DFT results

Compound & Space group & System & Method & Remark & Result \\
\hline
Mg3Cd4S6Se & Cm & neutral Cd vacancy (site 4 of 4), 28-atom cell & DD-r2SCANH & doubtful: the run may have ended in a false, metastable or unconverged electronic or spin state & theoretical widest band gap in the vicinity of the Fermi level 1.778 eV; theoretical E_LUMO − E_HOMO 0.000 eV; highest spin moment of any atom 0.366 μ_B \\
In6GaBi2 intermetallic & C2/m, No. 12 & (100) face, 9.2 Å thick film & GGA-PBEsol & - & E_vac − E_F 4.05 eV \\
Ti2RhC (titanium rhodium carbide) & R-3m, No. 166 & - & HSE & doubtful: it includes the strain energy of another functional's geometry & heat of formation -0.89 eV per atom \\
trigonal barium silicide & P-3m1, No. 164 & Ca dopant on a Ba site (Ca_Ba), 5.56% Ca doping & GGA-PBEsol & - & average DOS within approximately ±0.4 eV of the Fermi level 0.353 states/eV per atom \\
In6N2P3As & Cm, No. 8 & neutral P monovacancy (V_P) (site 1 of 2), pure-element reservoirs, 36-atom supercell & OFR2 & doubtful: it includes the strain energy of another functional's geometry & ΔE_f 1.79 eV \\
Cs2LiSb (cesium lithium antimonide) & Cmcm, No. 63 & (010) face, 21.8 Å thick film & rev-vdW-DF2 & - & electron affinity χ 2.50 eV \\
Co3Ag2 & P3m1 & - & BLYP & - & average DOS within approximately ±0.4 eV of the Fermi level 0.925 states/eV per atom; spin polarisation near the Fermi level -62.30 %; highest spin moment of any atom 1.739 μ_B \\
NbS (niobium(II) sulfide) & P3m1, No. 156 & Cu dopant on a Nb site (Cu_Nb), 1/18 substitution & HSE & - & average DOS within approximately ±0.4 eV of the Fermi level 0.455 states/eV per atom \\
MgZn7S4Se4 & P3m1 & neutral Li interstitial, 48-atom cell & optPBE-vdW & doubtful & net spin magnetization integrated over the cell 0.000 μ_B; highest spin moment of any atom 0.000 μ_B \\
(11-20)-oriented trigonal potassium hexahydridosilicate surface & - & 10.6 Å thick film & HISS & - & electron affinity χ 1.89 eV \\
BaLaNi2As2 (barium lanthanum nickel arsenide) & P-3m1, No. 164 & (11-20) face, 4.1 Å thick film & HSE & - & theoretical bandgap energy 0.00 eV \\
Mn3FeCo2Ni10 intermetallic & Fmmm, No. 69 & Ti dopant on a Mn site (Ti_Mn) (site 1 of 2), 1/6 substitution & r²SCAN & doubtful & average DOS within approximately ±0.4 eV of the Fermi level 0.614 states/eV per atom; spin polarisation near the Fermi level -32.99 %; net spin magnetization integrated over the cell 40.62 μ_B; highest spin moment of any atom 3.584 μ_B \\
Pb4SnS5 (lead tin sulfide) & I4/m, No. 87 & (110) face, 19.7 Å thick film & GGA-PBEsol & - & electron affinity χ 3.73 eV \\
thortveitite-type In2Ge2O7 & C2/m & W substituting for In, 1 in 6 & r2SCAN+rVV10 & doubtful: differences from other cells or methods may come from unequal k-meshes, smearings or other settings & highest spin moment of any atom 1.523 μ_B \\
PtCu3 intermetallic & R-3m, No. 166 & (11-20) face, 5.3 Å thick film & r²SCAN & - & E_vac − E_F 4.64 eV \\
Ni3Ti-type TiPt3 & - & Cd dopant on a Pt site (Cd_Pt) (site 1 of 2), 1/24 substitution & r2SCAN+SOC & - & average DOS within approximately ±0.4 eV of the Fermi level 0.561 states/eV per atom \\
Ni3ZnAl2 intermetallic & P4/mmm, No. 123 & - & r2SCAN+rVV10 & - & heat of formation -0.53 eV per atom \\
Nb6C3N & R3, No. 146 & B dopant on a C site (B_C) (site 1 of 3), 1/12 substitution & r²SCAN & - & unit-cell parameter a 5.444 angstrom; cell length c 15.10 angstrom; average nearest-neighbor distance at the 6-coordinate dopant site 2.243 angstrom; ΔV/V (per-atom volumes) 0.464 % \\
Ca5Pt2 intermetallic & C2/c, No. 15 & - & GGA-PBEsol & - & average DOS within approximately ±0.4 eV of the Fermi level 0.543 states/eV per atom \\
Ta4MoSe10 (tantalum molybdenum selenide) & Cm, No. 8 & - & rev-vdW-DF2 & - & average DOS within approximately ±0.4 eV of the Fermi level 0.548 states/eV per atom \\
Ge2O3 & R-3, No. 148 & 2D slab, 1 monolayer & r²SCAN & - & electron affinity χ 1.92 eV \\
Pt2NiCuAl6 & P3m1 & - & r²SCAN & - & unit-cell parameter a 4.156 angstrom; cell length c 10.08 angstrom; mass density 7.422 g/cm^3; mean nearest-neighbour distance 2.466 angstrom; shortest interatomic distance 2.373 angstrom \\
Hf2Ta2CN3 & P-3m1, No. 164 & - & optPBE-vdW & - & average DOS within approximately ±0.4 eV of the Fermi level 0.318 states/eV per atom \\
PdAgSn4 intermetallic & P4/mmm, No. 123 & (101) face, 3.8 Å thick film & r2SCAN+SOC & - & E_vac − E_F 4.37 eV \\